* Cs₃LiPb₅ (space group I4mm, tetragonal): DFT-r2SCAN mass density 5.59 g/cc, E_compound − E_competing phases 77 meV per atom, energy of cohesion 2.27 eV/atom
* As₂Lu₄Te₃ (space group Immm, orthorhombic): DFT-r2SCAN magnetic moment 0.00 Bohr magnetons per atom
* Co₄NbZr (space group F4̄3m, cubic): DFT-PBEsol mass density 9.17 g/cc, D(EF) 1.62 per eV per atom
* Rb2NaGaAs2 (space group Pmma): DFT-HSE06 computed VBM–CBM gap 0.00 eV
* Cr₂FeSe₄ (space group C2/m, monoclinic): DFT-r2SCAN (remark: the magnetic order is undecided) magnetic moment 0.00 Bohr magnetons per atom
* Na₂NiO₂ (space group Cmc2₁, orthorhombic): DFT-PBEsol computed VBM–CBM gap 0.83 eV
* S₃ScTh (space group Cmcm, orthorhombic): DFT-r2SCAN V/N 21.5 A^3/atom
* I₂Li₄O (space group P6̄, hexagonal): DFT-PBE heat of formation -1.39 eV/atom
* Ba₂Fe₂O₅ (space group Imma, orthorhombic): r²SCAN+U mass density 5.85 g/cc
* Cs2GeClF5 (space group I4mm): DFT-HSE06 computed lowest direct bandgap 6.46 eV
* inverse spinel Cd₂O₄Sn (space group Imma, orthorhombic): DFT-r2SCAN ε_elec from r2SCAN 4.44
* Cr₃CsO₈ (space group C2/m, monoclinic): DFT-r2SCAN mass density 3.48 g/cc, E_compound − E_competing phases -41 meV per atom, energy of cohesion 4.90 eV/atom